Computed values

Q: What does HSE06 give for the H interstitial at SiO$_{2}$/4H-SiC interfaces on the two polar faces (4.6 Å into the 4H-SiC from interface 1, the Si face, (0001), of 4H-SiC against SiO2, bonded to 1 C + 1 Si at charge +1, bonded to 3 Si at charge -1) (remark: one site in one model; shallow levels aren't counted; its depth differs with its charge)?
A: The stable charge state in the p-type limit (E$_{F}$ at the top of the 4H-SiC valence band) is 1 e and the equilibrium defect charge with E$_{F}$ aligned to the bottom of the conduction band of 4H-SiC is -1 e.

Q: What does PBEsol ΔSCF on r2SCAN+rVV10 geometries give for a surface Ru atom (bonded to 2 H and 9 Ru; level with the adsorbate-free surface's top heavy atom; one of 3 alike) beside reacted atomic F (turned into HF (with H from the slab, with no bond to the surface)) on Ru(0001) with one fcc-bound H atom per top-layer Ru atom (surface concentration Γ = 0.99 nm⁻²) (remark: its lab check passed, but had no case like this; other products may be lower)?
A: The binding energy E$_{b}$ of the ruthenium 3d5/2 level with respect to the Fermi energy after calibration to one experimental line is 279.75 eV and the Ru 3d5/2 chemical shift referenced to the substrate's own Ru 3d5/2 line is -0.24 eV.

Task: estimate the rev-vdW-DF2 result for one O atom filling a single Nb vacancy 4.1 Å beneath the Si-terminated (10$\bar{1}$2) facet of NbSi$_{2}$ (relaxed O position: off-site).
Answer: h_O above the clean-surface top atomic plane -3.15 Å, O offset from the lattice site 1.57 Å, nearest O–Si separation 1.75 Å, nearest O–Nb separation 2.19 Å, net charge on oxygen (Bader partitioning) -1.59 e and maximum host-atom displacement 0.45 Å

Q: What does scalar-relativistic MP2 give for a single gas-phase pair of neutral Ga and Lu atoms (lowest-energy state found, separate α and β spatial orbitals) (remark: unlike r2SCAN's)?
A: The N↑ − N↓ at 1.5 Å separation is 0.00 and the N↑ − N↓ at 1.6 Å separation is 0.00.

Q: What does transition-state theory on RPBE//r2SCAN+rVV10 give for the reaction AsH3(g) → AsH2* + H* (dissociative adsorption) at the two atoms of one dimer (bare Si and bare Si) on Cl-terminated Si(001)-(2×1) except at the reaction site (2.36 nm² slab cell) (remark: r2SCAN+rVV10 missed its lab check on barriers)?
A: The base-10 logarithm of the per-site rate (s⁻¹, per free site) of barrier crossing from the gas at 1 Torr and 600 °C is 2.0, the base-10 logarithm of the per-site rate (s⁻¹, per free site) of barrier crossing from the gas at 1 Torr and 800 °C is 2.1, the base-10 logarithm of the per-site rate (s⁻¹, per free site) of barrier crossing from the gas at 1 Torr and 1000 °C is 2.2, the common logarithm of the rate constant in s⁻¹ for the adsorbed reactant to cross the barrier at 400 °C is 9.4, the common logarithm of the rate constant in s⁻¹ for the adsorbed reactant to cross the barrier at 600 °C is 10.2 and the common logarithm of the rate constant in s⁻¹ for the adsorbed reactant to cross the barrier at 800 °C is 10.7.

Q: What does RPBE-D3//r2SCAN+rVV10 give for Nb(NMe2)5 adsorbed on α-cristobalite SiO2(101) with 4.9 single silanols per nm² (molecularly adsorbed at 0.61 per nm²) (remark: the same calculation in r2SCAN+rVV10 missed its lab check)?
A: The E$_{ad}$ (negative values indicate attraction to the surface) is -0.85 eV.

Task: estimate the ωB97M(2)//PBE0-D3(BJ) result for the gas-phase reaction GeH3Cl → GeH2Cl + H.
Answer: bond dissociation enthalpy at 298 K 350.3 kJ mol⁻¹

Q: What does r2SCAN give for a Ga atom (bonded to 6 O; 3.72 Å from the defect) at an O vacancy (charge 0; the missing O was bonded to 2 In and 1 Ga; nearest metals Ga at 1.6 Å, In at 1.9 Å, In at 2.4 Å, Ga at 3.0 Å and Ga at 3.4 Å) in amorphous In-Ga mixed oxide with a molar In-to-Ga ratio of 1:2 (remark: such values missed their lab check; a learned potential made the glass)?
A: The C_Q (e²qQ/h) of ⁷¹Ga is -22.5 MHz and the quadrupole asymmetry parameter η is 0.47.

Task: estimate the RPBE + transition-state theory with r2SCAN vibrations result for the Hf vacancy on Hf/Si-terminated FeB-type HfSi(001) (ideal cut, lowest-energy termination) (remark: the same calculation in r2SCAN missed its lab check on pure metals' adatoms; a lower path may exist; this ideal face wouldn't be stable in equilibrium).
Answer: log₁₀(D$_{⊥}$ / cm² s⁻¹) of the defect at 300 °C, perpendicular to [010] -29.7, base-10 logarithm of the surface mass-transport coefficient δD in cm³ s⁻¹ across [010] at 100 °C, stoichiometric material -60.8, base-10 logarithm of the surface mass-transport coefficient δD in cm³ s⁻¹ across [010] at 300 °C, stoichiometric material -42.6 and base-10 logarithm of the surface mass-transport coefficient δD in cm³ s⁻¹ across [010] at 400 °C, stoichiometric material -37.5

Task: estimate the transition-state theory on optB88-vdW//r2SCAN+rVV10 result for the reaction O-H* + MoCp2H2 → O-MoH2(C5H5)* + CpH (MoCp2H2 = bis(cyclopentadienyl)dihydridomolybdenum) at a full inhibitor layer of (dimethylamino)trimethylsilane (bound by SiMe3(NMe2) + H* → SiC3H9* + C2H7N; 2.7 per nm²) on amorphous Al2O3 with 7.2 OH per nm² (1.11 nm² cell, gas at 10 Pa) (remark: not checked against measurements; from a constrained structure, not a true saddle; one patch of a glass that a learned potential made; the slab has a lower form; with estimated vibrations).
Answer: base-10 logarithm of the unimolecular rate constant from the adsorbed state in s⁻¹ at 250 °C -28.4

Q: What does rev-vdW-DF2//r2SCAN+rVV10 give for bis(cyclopentadienyl)ruthenium adsorbed on a full inhibitor layer of trimethoxy(propyl)silane (bound by Si(nPr)(OMe)3 → SiC5H13O2* + CH3O*; 1.7 per nm²) on bare TiN(100) slab (lateral cell area: 1.78 nm²) (remark: not checked against measurements)?
A: The energy change on adsorption of the intact molecule (negative if bound) is -0.37 eV.

Task: estimate the RPBE result for Fe on Ni's site in MnP-type NiSi [Pnma] (remark: not checked against measurements).
Answer: lowest eigenvalue of the elastic dipole tensor (positive for lattice expansion) -2.5 eV, P$_{2}$, elastic dipole tensor eigenvalue with P$_{1}$ ≤ P$_{2}$ ≤ P$_{3}$ (positive for expansion) -1.8 eV and highest principal component of the elastic dipole tensor, P$_{max}$ (positive for expansion of the host) 1.5 eV

Task: estimate the DD-PBE0 on HSE06 geometries result for N on O's site next to a vacancy of O in monoclinic ZrO2 [P21/c] (charge 0, spin 1/2, on the O site with 4 Zr at a mean 2.21 Å and the O site with 3 Zr at a mean 2.09 Å, about C1 symmetry, nucleus: O with 3 Zr at 2.06 to 2.15 Å, 3.61 Å from the atom with the most spin).
Answer: ¹⁷O hyperfine coupling (A$_{xx}$ + A$_{yy}$ + A$_{zz}$)/3 -8.62 MHz, A$_{dip}$(¹⁷O) (A∥ = A$_{iso}$ + 2A_dip) -2.69 MHz, quadrupolar coupling constant χ of oxygen-17 0.74 MHz and spin-up minus spin-down electron count in the atom's Voronoi cell 0.040 electrons

Task: estimate the transition-state theory on rev-vdW-DF2//r2SCAN+rVV10 result for the reaction Ru(EtCp)(NC4H4) → C11H12NRu* + H* (by C-H scission; Ru(EtCp)(NC4H4) = (ethylcyclopentadienyl)(pyrrolyl)ruthenium) on bare C54-TiSi2(001) (1.57 nm² cell, gas at 10 Pa) (remark: this method missed its lab check on sticking probabilities; its electronic state is in doubt; the slab has a lower form).
Answer: log10 of the reaction probability at 250 °C 0.0

Task: estimate the transition-state theory on RPBE with r2SCAN+rVV10's prefactor result for Ru on Mo(110)-supported pseudomorphic bilayer W (one adatom) (remark: not checked against measurements; the added element's arrangement is assumed).
Answer: site-to-site jump frequency per path along the easiest direction at 25 °C 0.032 s⁻¹, site-to-site jump frequency per path along the easiest direction at 100 °C 18 s⁻¹, site-to-site jump frequency per path along the easiest direction at 250 °C 26000 s⁻¹ and site-to-site jump frequency per path along the easiest direction at 400 °C 1.5e+06 s⁻¹

Q: What does ωB97M-V//ωB97X-D3(BJ) give for the gas-phase dissociative ionization e⁻ + PhCF3 → Ph + CF3⁺ + 2 e⁻ (parent molecule: trifluoromethylbenzene)?
A: The thermodynamic threshold (T = 0 K) is 13.71 eV.

Q: What does LAK on r2SCAN geometries give for an H atom (neighbours Zn at 1.75 Å (which has 4 O), In at 1.89 Å (5 O); nearest O at 2.52 and 2.62 Å) at an O vacancy holding two H (charge 0; as two H on metals; the missing O was bonded to 2 In and 1 Ga; nearest metals Ga at 1.8 Å, In at 2.1 Å, Zn at 3.0 Å, In at 3.2 Å and Zn at 3.4 Å) in non-crystalline In–Ga–Zn oxide with [In]:[Ga]:[Zn] = 5:1:6 (remark: such values missed their lab check, which had only other elements; a learned potential made the glass; includes a lasting rearrangement of the glass)?
A: The ²H quadrupole coupling constant C_Q is 0.042 MHz and the quadrupole asymmetry parameter η is 0.77.

Task: estimate the HSE06 result for W_In + H near the interface of amorphous Al$_{2}$O$_{3}$ on amorphous In$_{3}$GaZn$_{2}$O$_{8}$ (distance from interface 1 into the amorphous In$_{3}$GaZn$_{2}$O$_{8}$: 0.3 Å) (remark: one site in one model; a metastable level; the glass itself may hold the carrier; this method missed its lab check).
Answer: ε(+3/+2) − E$_{VBM}$, a-In$_{3}$GaZn$_{2}$O$_{8}$ 2.23 eV

Q: What does ωB97X-D3(BJ) give for gaseous SF2⁻ (doublet, anion of: sulfur difluoride)?
A: The distance from the sulfur centre to a ligand fluorine atom is 1.828 Å and the F–S–F interatomic angle is 178 deg.

Q: What does LAK on r2SCAN geometries give for an O atom (bonded to 4 Zn; 3.09 Å from the defect) at an O vacancy (charge 0; the missing O was bonded to 4 Zn; nearest metals Zn at 1.7 Å, Zn at 1.9 Å, Zn at 2.1 Å, Zn at 2.8 Å and Zn at 2.9 Å) in amorphous In-Zn mixed oxide with a molar In-to-Zn ratio of 1:5 (remark: such values missed their lab check; a learned potential made the glass; it may ionize in a larger cell)?
A: The ¹⁷O quadrupolar coupling constant C_Q is 3.15 MHz.

Q: What does scalar-relativistic ωB97M-V give for a single gas-phase pair of neutral Ti and Br atoms (lowest-energy state found, with respect to the isolated atoms) (remark: not checked against measurements)?
A: The V(r = 1.2 Å) is 52.31 eV, the V(r = 1.3 Å) is 33.94 eV, the V(r = 1.4 Å) is 21.42 eV, the V(r = 1.5 Å) is 12.92 eV, the V(r = 1.6 Å) is 7.121 eV and the V(r = 1.8 Å) is 0.534 eV.

Q: What does r2SCAN give for an O atom (bonded to 3 In and 1 Zn; 2.56 Å from the defect) at an O vacancy (charge +2; the missing O was bonded to 1 In and 3 Zn; nearest metals Zn at 2.1 Å, In at 2.2 Å, Zn at 2.3 Å, Zn at 2.4 Å and In at 3.4 Å) in amorphous In-Zn mixed oxide with a molar In-to-Zn ratio of 1:3 (remark: such values missed their lab check; a learned potential made the glass; includes a lasting rearrangement of the glass)?
A: The ¹⁷O quadrupolar coupling constant C_Q is -3.97 MHz and the quadrupole asymmetry parameter η is 0.76.

Task: estimate the r2SCAN result for hafnium at the silicon position adjacent to carbon at the silicon position in β-Si$_{3}$N$_{4}$ [No. 176] (charge -3, C1 symmetry, local vibrational mode: the 2nd highest of 2 found about its light atoms) (remark: the defect has a further local mode, which wasn't calculated; may lie within the host's longitudinal optical band).
Answer: mode frequency (harmonic) 1152 1/cm, harmonic LVM frequency (defect carbon as ¹³C instead of ¹²C) 1133 1/cm and harmonic wavenumber after ¹⁴N → ¹⁵N isotope substitution at an N site 1.43 Å from the defect C atom 1139 1/cm

Q: What does r2SCAN + spin-orbit coupling give for CaCu$_{2}$Si$_{2}$ [No. 139] (remark: not checked against measurements)?
A: The Fermi surface area (both spin channels included) is 24.8 Å⁻², the average carrier speed at the Fermi level is 8.80 ×10⁵ m/s and the N(E$_{F}$) is 0.287 states/(eV atom).

Task: estimate the optB88-vdW//rev-vdW-DF2 result for the fragmentation of surface-bound SiBr$_{3}$N(CH$_{3}$)$_{2}$ into surface-bound N(CH$_{3}$)$_{2}$ and SiBr$_{3}$ on the silicon-terminated (10$\bar{1}$1) face of MoSi$_{2}$ in its hexagonal form (remark: the same calculation in rev-vdW-DF2 missed its lab check; a lower path, on which other bonds change too, may exist).
Answer: E$_{TS}$ − E$_{IS}$, with the adsorbed reactant as initial state 1.42 eV and energy of the activated complex relative to the reactant in the gas phase 0.54 eV

Task: estimate the r2SCAN + T-matrix and Boltzmann transport result for interstitial W in C [Fd-3m] (neutral, 1e20 defects/cm³) (remark: this method missed its lab check).
Answer: average phonon-defect scattering rate at 4 THz 46 ns⁻¹, average phonon-defect scattering rate at 6 THz 1000 ns⁻¹, average phonon-defect scattering rate at 8 THz 130 ns⁻¹, average phonon-defect scattering rate at 12 THz 79 ns⁻¹, average phonon-defect scattering rate at 16 THz 180 ns⁻¹ and average phonon-defect scattering rate at 24 THz 170 ns⁻¹

Q: What does PBE0-D3(BJ) give for gaseous BiMe2Cl?
A: The molecular dipole moment is 3.56 D, the HOMO level is -7.16 eV, the calculated E$_{gap}$ (HOMO-LUMO) is 5.76 eV, the ZPE is 190.7 kJ mol⁻¹, the standard entropy S° at 298 K is 372 J/(mol K) and the harmonic IR peak position of the most intense band is 319 1/cm.

Q: What does r2SCAN-D4//PBE0-D3(BJ) give for the gas-phase reaction SiCl3(NMe2) → SiCl2(NMe2) + Cl?
A: The bond dissociation enthalpy at 298 K is 446.2 kJ mol⁻¹.

Q: What does HSE06 give for a vacancy on the lanthanum sublattice in A-type La$_{2}$O$_{3}$ (charge 0, spin 1/2, about C1 symmetry, nucleus: La with 7 O at 2.27 to 2.86 Å, 3.35 Å from the atom with the most spin) (remark: a lower, rearranged state exists; the state is in doubt; the isotropic part lacks core polarization)?
A: The isotropic part of the ¹³⁹La hyperfine tensor is 9.98 MHz and the b(¹³⁹La) (A∥ = a$_{iso}$ + 2b) is 9.89 MHz.

Q: What does r2SCAN give for an O atom (bonded to 2 In, 1 Ga and 1 Zn; to 1 In, 1 Ga and 1 Zn without the defect; 2.86 Å from the defect) at an O vacancy holding two H (charge 0; as two H on metals; the missing O was bonded to 2 Ga and 1 Zn; nearest metals Ga at 1.7 Å, Ga at 1.9 Å, Zn at 3.4 Å, In at 3.9 Å and Ga at 4.1 Å) in low-density a-InGaZnO$_{4}$ model with ρ = 5.24 g·cm⁻³ (remark: not checked against measurements; a learned potential made the glass; with the core hole its sign may differ)?
A: The initial-state O 1s core-level shift (CLS) from the mean O binding energy in the defect-free film is 0.40 eV and the initial-state O 1s core-level shift (CLS) from the same atom's binding energy in the pristine structure is 0.25 eV.

Task: estimate the B2GP-PLYP-D3(BJ)//ωB97X-D3(BJ) result for the capture of a free electron by vapor-phase AlCl2(NC4H8) with dissociation to AlCl2⁻ + NC4H8 (ligand: pyrrolidino) (remark: not checked against measurements).
Answer: thermodynamic threshold (T = 0 K) 1.74 eV

Q: What does B2GP-PLYP-D3(BJ)//ωB97X-D3(BJ) give for the gas-phase dissociative ionization e⁻ + GaH2(OiPr) → GaH2 + OiPr⁺ (rearranged) + 2 e⁻ (remark: not checked against measurements)?
A: The thermodynamic threshold (T = 0 K) is 9.77 eV.